First-principles data

With LDA, we obtain for MgScPtAu intermetallic in F-43m an elastic constant C44 of 62.44 GPa, a Poisson's ratio (Hill average) of 0.363, a longitudinal speed of sound in a polycrystal of 4.076 km/s, a transverse speed of sound in a polycrystal of 1.892 km/s and an elastic Debye temperature of 248.0 K.
With LDA, we obtain for Co8N (cobalt nitride) in Fm-3m a calculated band gap of 0.00 eV.
Calculations on SnCd3Se2Te2 in R3m with r²SCAN+rVV10 yield a calculated band gap of 0.00 eV.
With r²SCAN+rVV10, we obtain for InPtAl5 intermetallic in P4/mmm a density of states within about 0.2 eV of the Fermi level of 0.369 states/eV per atom.